At the PBE level, CuPt-ordered GaP₀.₅As₀.₅ shows a lattice parameter a of 3.979 Å and a cell length c of 19.51 Å.

At the HSEsol level, Ga₄InLu₃O₁₂ (#146) (remark: doubtful: it includes the strain energy of another functional's geometry) shows an energy of mixing ΔE_mix (reference states: GaLuO₃ and GaInO₃, both in space group R3) of 2.194 meV atom⁻¹.

According to PBE, ordered Sn₀.₇₅Si₀.₂₅O₂ (#3) (remark: doubtful: it includes the strain energy of another functional's geometry) has an energy of mixing ΔE_mix (reference states: SnO₂ and SiO₂, both in space group Pbcn) of 59.55 meV atom⁻¹.

According to vdW-DF-cx, indium on the tin site (InSn) in dolomite-type B₂O₆SnSr (1 in 4) (remark: doubtful: it includes the strain energy of another functional's geometry) has a substitutional energy of 2.49 eV.

According to r2SCAN+SOC, a nanosheet of ordered Zr₀.₅Ti₀.₅Te₁.₅Se₀.₅ has a calculated band gap Eg of 0.00 eV.

At the PET-OMat-S (machine-learned potential) level, In substituting for Re in MoReS2Te2 (Imm2) (1 in 4) shows a substitutional energy of 2.04 eV.

At the r2SCAN level, a neutral copper vacancy defect (VCu) (7-fold site) in Cu₃Se₂ (#8) (30-atom cell, Cu-rich) shows a formation enthalpy of 0.47 eV.

According to PBEsol, copper on the magnesium site (CuMg) (next to 1 S and 3 Se) in Mg₃SSe₂ (#44) (1 in 15) has a calculated largest energy gap near the Fermi level of 2.018 eV and a calculated occupied-unoccupied gap of 0.028 eV.

At the vdW-DF-C09 level, the (11-20) surface of CdSnP2 (R3m) (8.3 Å film) shows an E_vac − E_CBM of 4.48 eV. Experimentally, CdSnP2 (chalcopyrite, I-42d) has an electron affinity of 4.41 eV.

At the optB88-vdW level, a neutral germanium vacancy defect (VGe) in CGeSi₂ (#156) (36-atom cell, from the pure elements) (remark: doubtful: it includes the strain energy of another functional's geometry) shows a formation enthalpy of -1.83 eV.

At the PBE level, a neutral magnesium vacancy defect (VMg) (next to 2 Ge and 10 Mg) in GeMg₅ (#155) (24-atom cell) shows a density of states within about 0.4 eV of the Fermi energy of 0.443 states/eV per atom.

According to r2SCAN+D3(BJ), a sheet of Al2TeSe (R3m) (1 layer) (remark: doubtful) has an E_vac − E_CBM of 3.71 eV.

According to PBE0@PBE, the 3C-CSi(110) surface (#216) (7.7 Å film, hydrogen-capped) has a calculated lowest direct bandgap of 3.802 eV. Experiment gives bulk CSi (3C, F-43m) a smallest direct gap of 6.0 eV (298 K).

At the PBEsol level, carbon on the phosphorus site (CP) (next to 3 Ba and 6 Li) in BaLiP (#157) (1 in 9) shows a lattice parameter a of 7.446 Å, a cell length c of 4.570 Å, an average distance from the impurity site to the 9 nearest atoms of 3.037 Å and a change in cell volume per atom of -1.766 %.

According to PBE, the (100) surface of MoFeAl (I4mm) (4.2 Å film) (remark: doubtful) has a vacuum work function of 3.72 eV.

At the MACE-MPA-0 (machine-learned potential) level, AsGaILi (#160) shows a cell volume per atom of 27.6 A^3/atom.

At the LDA level, Cs2LiGaHF5 (Cm) (remark: doubtful) shows a hole eff. mass (directional harmonic avg.) of 6.809 m_0.

According to PBE, phosphorus on the carbon site (PC) (site 5 of 6) in C₂NbSi (#156) (1 in 18) has a density of states within about 0.4 eV of the Fermi energy of 0.196 states/eV per atom.

At the SevenNet-l3i5+D3(BJ) (machine-learned potential) level, BiSbTe₃ (#160) shows a cell volume per atom of 32.5 A^3/atom.

At the LDA level, a nanosheet of ordered BiSbSe₀.₅Te₂.₅ (#6) (1 layer) shows an IP of 5.34 eV.

At the PBE level, a nanosheet of HfSSe (#156) (1 layer) (remark: doubtful: it includes the strain energy of another functional's geometry) shows a formation enthalpy of -1.49 eV/atom.

At the LDA level, the Al₂CoRu(110) surface (#123) (4.1 Å film) shows a net spin moment of 0.22 μ_B/atom.

According to PBEsol+U, F₆HgMnRb₂ (#225) has a net spin moment of 0.50 μ_B/atom.

At the PBE level, the NiAs-type CrSb(101̄0) surface (10.4 Å film) shows a vacuum work function of 4.82 eV.